HSE06 + SOC gives AlLaTe₂ (Pm) an undoped Seebeck coefficient along the third-best conducting direction at room temperature of 284 μV/K, an undoped Seebeck coefficient along the third-best conducting direction at 600 K of 91 μV/K and an undoped Seebeck coefficient along the third-best conducting direction at 900 K of 18 μV/K.
r²SCAN + SOC gives Ba₂Ca₂OSb₂ (I4/mmm) (remark: The undoped crystal's own electrons and holes change the coefficient by 10 μV/K or more up to 10¹⁸ per cm³ at 600 K and up to 10¹⁹ at 900 K, and the second set's often at heavier doping and lower temperature too. Those values hang on the gap, and on giving electrons and holes the same relaxation time. r2SCAN usually makes a gap too narrow. HSE06 gives these bands a gap of 0.72 eV) an intrinsic Seebeck coefficient along the a axis at room temperature of -35 μV/K, an intrinsic Seebeck coefficient along the a axis at 600 K of -28 μV/K, an intrinsic Seebeck coefficient along the a axis at 900 K of -36 μV/K, an undoped c-axis Seebeck coefficient at room temperature of -385 μV/K, an undoped c-axis Seebeck coefficient at 600 K of -305 μV/K and an undoped c-axis Seebeck coefficient at 900 K of -242 μV/K.
r²SCAN + SOC predicts that YBi2O4F (P4/mmm) has a Seebeck coefficient α at 900 K without doping of -482 μV/K.
r²SCAN + SOC gives Cu₂MgSe₄Ti (I4̄2m) (remark: The undoped crystal's own electrons and holes change the coefficient by 10 μV/K or more up to 10¹⁸ per cm³ at 600 K and up to 10¹⁹ at 900 K, and the second set's often at heavier doping and lower temperature too. Those values hang on the gap, and on giving electrons and holes the same relaxation time. r2SCAN usually makes a gap too narrow. HSE06 gives these bands a gap of 1.71 eV) a Seebeck coefficient α at 600 K without doping of -166 μV/K and a Seebeck coefficient α at 900 K without doping of -49 μV/K.